With DFT-r2SCAN, we obtain for MoPt7N16 (No. 2) (distant dopant pair) (remark: doubtful: the moment doesn't fit the electron count, so bands are partly filled on this k-mesh) a M_tot per cell of 4.631 μ_B and a max. atomic spin moment m_s of 1.563 μ_B.